Computed values

According to PET-OMat-S (machine-learned potential), a neutral missing lead atom (8-fold site) in shandite Ni3Pb2S2 (supercell size: 28 atoms, reference: pure elements) has a ΔEf of 1.2 eV. At the MACE-MPA-0 (machine-learned potential) level, Al substituting for Cd in CdO (space group Fm-3m) (1 in 16) shows a substitutional energy of -3.5 eV. At the LDA level, CrFeTe2 (11-20) (space group P-3m1) (t_film = 6.0 Å) shows an average DOS within approximately ±0.2 eV of the Fermi level of 1.031 states/eV per atom, a degree of spin polarisation around EF of -38.66 % and a largest on-site spin moment of 3.439 μB. According to PET-OMAD-S (machine-learned potential), PbSnSSe (space group R3m) has a shear modulus (VRH average) of 24.59 GPa, an isotropic Young's modulus in the Voigt–Reuss–Hill (VRH) scheme of 63.82 GPa, an elastic stiffness constant C11 of 85.29 GPa, an elastic stiffness constant C12 of 29.89 GPa, an elastic stiffness constant C13 of 43.98 GPa and an elastic stiffness constant C33 of 67.26 GPa.